Simulation summary

formula	case	method	remark	quadrupole coupling C_Q of ¹⁷O [MHz]
low-density non-crystalline InGaZnO4 (mass density 5.53 g/cm³)	O atom (bonded to 2 Ga and 1 Zn at 1.83 to 1.93 Å), non-defective cell, melt-quench realization 3	r²SCAN with semicore states	such values missed their lab check; a learned potential made the glass	4.80